Computed values

[HSE06@PBE] Zn₂Mg₅O₇ (#12), +4.5% [010] uniaxial strain: calculated bandgap = 4.88 eV
[PBE0@PBE] CdCl₂ (#225): calculated bandgap = 3.55 eV; vs observed: CdCl2 (phase not stated): band gap = 6.7 eV (35 K, approximate, onset of interband transition above exciton peak, reflectance)
[r²SCAN] t-ZrO₂, under an applied pressure of 7.5 GPa: calculated bandgap = 4.61 eV; vs observed: ZrO2 (tetragonal, P42/nmc) at ambient pressure: band gap = 5.8 eV
[HSE06] TlCaCl3 (Pm-3m): calculated bandgap = 5.05 eV
[r²SCAN] Pd6GeSi2 (P-62m): calculated bandgap = 0.00 eV
[PBE] Ag2PdP2O7 (C2/c), +2% biaxial strain in the (010) plane: calculated bandgap = 1.08 eV
[PBEsol] ZrNb2N3 (Immm): calculated bandgap = 0.00 eV
[PBEsol] ordered Zr₀.₂₅Hf₀.₇₅O₂ (#21): calculated bandgap = 4.17 eV
[HSE06@PBE] GeSi₂O₆ (#21): calculated bandgap = 6.41 eV
[HSE06+D3(BJ)] CuAgCl₂ (#166) (remark: doubtful: the step to a band edge, which was taken from another method's bands, may not hold here): calculated bandgap = 1.89 eV
[PBE] MnFeNaO₄ (#74) (remark: not the ground state): calculated bandgap = 0.00 eV
[PBE] Fe2Co3PdNi2 (Pmm2), +2.4% shear strain between [001] and [010]: calculated bandgap = 0.00 eV